Relaxed structures from a DFT study of the aqueous cleavage of the Sn-O bond of Sn(OH)3-OSn(OH)2CH3 (a cluster model of a tin-oxo resist) by HF2⁻; 3 further explicit waters

They can include metastable forms and fragments. Learned potentials proposed many of the starting structures.

An intermediate (1 C, 2 F, 15 H, 9 O and 2 Sn atoms, charge -1, singlet), relaxed in B3LYP-D4 in a continuum of water:
29
pbc="F F F"
C 1.868 -0.437 -3.037
Sn 0.612 0.35 -1.497
O 1.861 1.862 -0.652
O -0.526 1.638 -2.615
O -0.658 0.758 0.139
Sn -1.457 -0.241 1.909
O -2.313 -1.142 3.534
O -2.134 -1.642 0.526
O 0.231 -1.453 2.023
F -3.156 0.85 1.582
F 1.741 2.193 1.681
O 1.673 -0.936 0.022
O -0.612 1.271 2.987
O -0.875 -1.328 -1.658
H 1.568 0.012 -3.993
H 2.909 -0.177 -2.803
H 1.748 -1.528 -3.072
H 1.727 2.718 -1.088
H 0.736 -1.246 2.824
H -3.197 -0.777 3.691
H -3.08 -1.514 0.356
H -1.411 -1.5 -0.786
H -0.638 1.713 0.306
H 1.113 -1.183 0.861
H 1.997 -1.77 -0.354
H 0.196 1.593 2.538
H 1.787 2.043 0.586
H -1.228 2.05 -2.088
H -0.481 -2.175 -1.922

The reactants' complex (1 C, 2 F, 15 H, 9 O and 2 Sn atoms, charge -1, singlet), relaxed in B3LYP-D4 in a continuum of water:
29
pbc="F F F"
C 3.491 -1.267 -0.962
Sn 1.616 -0.354 -0.591
O 0.686 -0.86 -2.535
O 1.224 1.595 -0.993
O 0.056 -1.096 0.336
Sn -1.397 -0.151 1.385
O 0.046 0.416 2.774
O -2.951 0.781 2.311
O -1.049 1.833 0.399
F -1.637 -1.482 -2.402
F -3.029 1.966 -1.086
O -2.714 -0.423 -0.369
O 2.238 0.459 1.446
O -2.029 -1.892 2.23
H 4.275 -0.56 -0.662
H 3.552 -1.498 -2.033
H 3.543 -2.184 -0.36
H 1.048 1.73 -1.938
H -1.46 -2.622 1.943
H -0.212 1.214 3.261
H -2.904 1.739 2.176
H -1.83 2.003 -0.246
H 2.648 1.34 1.424
H -2.959 0.501 -0.72
H -2.262 -0.886 -1.152
H 1.161 -1.534 -3.047
H 1.406 0.528 2.046
H -0.214 1.853 -0.149
H -0.342 -1.153 -2.485
